First-principles data

ScZnInO4 (R3m) was studied in MACE-MPA-0 (machine-learned potential), where its shear modulus (Hill average) equals 50.08 GPa, its Young's modulus (Hill average) equals 133.7 GPa, its elastic constant C11 equals 218.7 GPa, its elastic constant C12 equals 130.9 GPa, its elastic constant C13 equals 79.54 GPa and its elastic constant C33 equals 204.5 GPa.

Within GGA-PBEsol, a (11-20)-oriented InGaNSb surface (P3m1) (thickness t = 3.9 Å) is found to have a computed band gap of 1.38 eV.

Within DFT-LDA, PbAlGaO4 (Cc) (remark: doubtful) is found to have a hole mass (harmonic mean over directions) of 1.474 m_e.

Hf-site Na (Na_Hf) (next to 6 Hf, 2 Nb and 4 Sc) in ScHf2Nb (Pmm2) (25% Na doping) was studied in GGA-PBEsol, where its density of states within about 0.4 eV of the Fermi level equals 1.050 states/eV per atom.

Within PBE+D3, a (010)-oriented GaAlN2 surface (Cm) (thickness t = 4.7 Å) is found to have an electron affinity of 3.76 eV.

Within revPBE, a (110)-oriented rock-salt NaH surface (thickness t = 6.8 Å) is found to have a computed band gap of 2.97 eV.

Within r²SCAN, a neutral Na-on-Y antisite in NaYS2 (R-3m) (28-atom cell) (remark: doubtful: the moment doesn't fit the electron count, so bands are partly filled on this k-mesh) is found to have a net spin moment of the cell of 1.537 μB and a largest spin moment on one atom of 0.111 μB.

Within PET-MAD-S 1.6 (machine-learned potential), Cs2PbSnBr2Cl4 (I4/mmm) is found to have a formation energy of -1.66 eV/atom.

Within GGA-PBEsol, a neutral O vacancy (site 4 of 4) in SrTaNO2 (C2/m) (40-atom cell, from the pure elements) is found to have a formation energy of 5.82 eV.

In2GaP2As (I-4m2) was studied in PET-OMat-S (machine-learned potential), where its volume equals 25.5 Å³/atom.

Ga2YAl2N5 (Cm) was studied in PBE0@PBE, where its computed band gap equals 2.56 eV.

Within DFT-LDA, a sheet of rhombohedral Bi2Se3 (R-3m) (2 layers) is found to have an electron affinity of 5.44 eV.

a (001)-oriented Zr2Ag surface (I4/mmm) (thickness t = 17.9 Å) was studied in PBEsol+SOC, where its density of states within about 0.2 eV of the Fermi level equals 1.054 states/eV per atom.

Within GGA-PBEsol, a 2D sheet of Hf3SeS5 is found to have a computed band gap of 0.93 eV.

a (010)-oriented SnGeSb2Te5 surface (Cm) (thickness t = 12.2 Å) was studied in GGA-PBEsol, where its mean distance to the nearest neighbour equals 2.840 Å, its distance between the film's outermost nuclei equals 10.00 Å and its shortest distance between two atoms equals 2.727 Å.

Within GGA-PBE, the (001) surface of rutile ZnF2 (P42/mnm) (7.9 Å film) is found to have an electron affinity of 4.18 eV.